[HSE06] AgCuSb (F-43m): elastic constant C44 = 25.71 GPa, ν (Hill average) = 0.383, polycrystalline longitudinal sound velocity = 3.630 km/s, v_t (polycrystal) = 1.583 km/s, Debye temperature from elastic constants = 196.8 K
[PBEsol] Sr3In2O6 (I4/mmm): volume = 16 Å³/atom
[PBEsol] SiC2N4 (Pn-3m), at 1 GPa (remark: without LO-TO splitting): highest-frequency Γ mode without LO–TO splitting = 2441 cm⁻¹
[r2SCAN+D3(BJ)-ATM] Al4InSb5 (I-4m2): volume = 30 Å³/atom